Simulation summary

According to RPA@r2SCAN, cubic Ti6GeSb (Pm-3, No. 200) has a formation energy from the elements of -0.38 eV atom⁻¹.
At the r2SCAN-L level, monoclinic Y6ScGaN8 (P2/m, No. 10) shows an E_onset (α = 10 μm⁻¹) of 1.579 eV, a reflectivity at 589 nm of 30.31 %, a n at 589 nm of 3.183, an imaginary part of the refractive index at 589 nm of 0.879, a n at 193 nm of 2.445 and an imaginary part of the refractive index at 193 nm of 1.458.
According to r2SCAN+D3(BJ), orthorhombic CH3Cl3Sn (Pnma, No. 62) (at a pressure of 1 GPa) has an electron effective mass m* of 0.71 m₀.
At the WC level, rhombohedral Nb2Fe3Ni (R-3m, No. 166) (++− spin pattern) shows a magnetic moment of 0.07 μB/atom.